First-principles data

Compound  Space group  System  Method  Remark  Calculated Eg [eV]  lab value
ruthenium platinum oxide RuPtO₄  Cmmm  -  HSE06  doubtful  0.24  -
Al₄NP₂Sb  P3m1  -  LDA  -  0.00  -
antifluorite magnesium silicide  -  uniaxially strained by +2.4% along [001]  r2SCAN  -  0.38  unstrained Mg2Si (antifluorite, Fm-3m): band gap = 0.77 eV (0 K, indirect)
indium vanadate-V  -  -  GW (G0W0 from r2SCAN)  -  3.00  -